Within DFT-r2SCAN, Cu2IrO4 (P2/m) is found to have a magnetization M of 0.14 μB/atom.
NbIn2Sn (P-1) (non-spin-polarized) was studied in DFT-r2SCAN, where its enthalpy of formation equals -0.04 eV/atom.
Within DFT-r2SCAN, CaCoC (P42/mmc) (remark: the magnetic order is undecided) is found to have a maximum on-site magnetic moment of 1.42 μ_B, a magnetisation μ_0M of 0.25 T and a magnitude of the spin polarization at the Fermi level of 52 %.
Within r2SCAN+rVV10, TiO(NO3)2 (P-421c) is found to have a magnetization M of 0.00 μB/atom.
Within r2SCAN+rVV10, MoTcBr7 (R-3m) is found to have a magnetization M of 0.00 μB/atom.
FeCo2Al3 (P4/mmm) was studied in DFT-r2SCAN, where its shear modulus equals 116 GPa and its elastic modulus (E) equals 279 GPa.
ordered HfZrMn3In0.5Ga0.5 (P-3m1) was studied in DFT-r2SCAN, where its formation energy ΔE_cp relative to the most competing phases equals 40 meV/atom and its N(E_F) equals 0.78 per eV per atom.
Within r2SCAN+rVV10, Co2NbMoS6 (C2/m) is found to have a mean atomic volume of 16.2 Å3/atom.